Rb2PtI4Cl2 (C2/m, monoclinic) by r2SCAN+rVV10 -> formation energy -1.11 eV/atom
Ca2Pd5Au4 (Fmmm, orthorhombic) by r2SCAN -> formation energy -0.42 eV/atom
Cs2SnS2 (P21/c, monoclinic) by r2SCAN+rVV10 -> formation energy -1.11 eV/atom
selenium (P212121, orthorhombic) by r2SCAN+rVV10 -> formation energy 0.07 eV/atom; vs experiment: Se (amorphous): formation enthalpy = 5 kJ/mol (relative to trigonal Se)